First-principles data

r2SCAN run on ThCu2P2 (P-3m1), temperature: 300 finished: Λ at κ_cum/κ_L = 0.5 (r2SCAN phonon BTE, 300 K) = 44.1 nm
r²SCAN+rVV10 run on TiS3 (P21/m) finished: Λ at κ_cum/κ_L = 0.5 (r2SCAN phonon BTE, 300 K) = 32.8 nm, mean κ_lat at 300 K with no phonon–isotope scattering (r2SCAN phonon BTE) = 8.57 W/(m K), four-phonon scattering rate of heat-carrying phonons normalized to their total rate at 300 K (Boltzmann equation, r2SCAN functional) = 11 %, κ_lat along the highest-conductivity axis (T = 300 K, r2SCAN+rVV10) = 16.1 W/(m K)
r2SCAN run on LuCo3O6 (Pnma, No. 62) finished: Λ at κ_cum/κ_L = 0.5 (r2SCAN phonon BTE, 300 K) = 71.5 nm, four-phonon scattering rate of heat-carrying phonons normalized to their total rate at 300 K (Boltzmann equation, r2SCAN functional) = 2 %
r2SCAN run on NaReN2 (P-6m2, No. 187), temperature: 300 finished: Λ at κ_cum/κ_L = 0.5 (r2SCAN phonon BTE, 300 K) = 99.5 nm